Computed values

Task: estimate the rigid-ion Morse (force field) result for MgGeO3 (space group R3) (-3.6% biaxial strain in the (0001) plane, other dimensions held).
Answer: energy relative to the unstrained cell 45.41 meV/atom and mean in-plane stress, positive in tension -22.71 GPa

Task: estimate the PET-OMat-S (machine-learned potential) result for Ca2NiN2 (space group I4/mmm, no. 139) (+3.6% shear deformation between [001] and [110]).
Answer: energy relative to the unstrained cell 1.880 meV/atom and shear stress 1.048 GPa

Q: What does GAM give for In4Al3NAs6 (space group R3m) (+4.5% biaxial strain in the (0001) plane, other dimensions held)?
A: The energy relative to the unstrained cell is 36.20 meV/atom and the mean in-plane stress, positive in tension is 4.566 GPa.

Task: estimate the PET-OMat-S (machine-learned potential) result for Pb6STe5 (space group C2/m) (+2% biaxial strain in the (010) plane, other dimensions held).
Answer: energy relative to the unstrained cell 7.307 meV/atom and mean in-plane stress, positive in tension 1.659 GPa

Task: estimate the Stillinger-Weber (force field) result for HgZn3STe3 (space group R3m) (+0.75% biaxial strain in the (0001) plane).
Answer: energy relative to the unstrained cell 0.968 meV/atom and mean in-plane stress, positive in tension 0.736 GPa

Q: What does MEAM (force field) give for CSi4 (space group Imm2) (+4.5% biaxial strain in the (001) plane, other dimensions held)?
A: The energy relative to the unstrained cell is 50.17 meV/atom and the mean in-plane stress, positive in tension is 10.21 GPa.

Task: estimate the PET-MAD-S 1.6 (machine-learned potential) result for Au2Cu (space group Cmcm) (+2% biaxial strain in the (001) plane).
Answer: energy relative to the unstrained cell 4.525 meV/atom and mean in-plane stress, positive in tension 2.210 GPa

Q: What does DFT-PBEsol give for Cd3In2Al (space group Cmmm, no. 65) (-1.2% (001) biaxial strain) (remark: doubtful)?
A: The energy relative to the unstrained cell is 2.403 meV/atom.